Simulation summary

We ran PBEsol on r2SCAN+rVV10 geometries on an unsupported 6-cation-layer (111) slab cleaved from ferroelectric o-HfO2 (Pca21) (polar axis c, with 1 × (OH⁻ added on the positive face and H⁺ added on the negative face), doped with 1 Al for Hf and 1 interstitial H per 45 Å² cell, dopants in the outermost cation layer at the polarization's positive face) (remark: not checked against measurements; sensitive to the arrangement of H) and found that its doping-induced change in the vacuum level difference (positive polar surface minus negative polar surface) is 0.09 eV. When an unsupported 6-cation-layer (001) slab cleaved from ferroelectric o-HfO2 (Pca21) (polar axis c, 1×2 cell, with 2 × (OH⁻ added on the positive face and H⁺ added on the negative face), doped with 1 Mg for Hf and 1 O vacancy per 52 Å² cell, dopants in the middle layers) is calculated with r2SCAN on r2SCAN+rVV10 geometries (remark: not checked against measurements; the doped film is only metastable; includes a lasting rearrangement of the host; includes a rearrangement of a face; sensitive to the arrangement of H; its sign can depend on which middle layer the dopants took), the doping-induced change in the vacuum level difference (positive polar surface minus negative polar surface) is -1.33 eV. When an unsupported w-GaN(0001) film (P6_3mc, 7 cation layers) (2×2 cell, with 3 × (OH⁻ added on the positive face and H⁺ added on the negative face), doped with 1 Y for Ga per 35 Å² cell, dopants in the middle layers) is calculated with PBEsol on r2SCAN+rVV10 geometries (remark: not checked against measurements; sensitive to the arrangement of H; its sign can depend on which middle layer the dopants took), the doping-induced change in the vacuum level difference (positive polar surface minus negative polar surface) is -0.08 eV. When an unsupported 6-cation-layer (100) slab cleaved from ferroelectric o-Hf0.5Zr0.5O2 (Pca21) (polar axis c, Hf and Zr in alternate planes, 1×2 cell, bare, doped with 2 Sm for Hf and 1 O vacancy per 51 Å² cell, dopants in the middle layers) is calculated with LDA on r2SCAN+rVV10 geometries (remark: not checked against measurements; the doped film is only metastable; includes a rearrangement of a face; its sign can depend on which middle layer the dopants took), the change in vacuum level difference upon doping (initially higher-E_vac face minus initially lower-E_vac face) is -0.42 eV.